LiPt in P-6m2, neutral platinum vacancy, 36-atom cell, Pt-rich | PET-OMAD-S (machine-learned potential) | formation enthalpy: 2.54 eV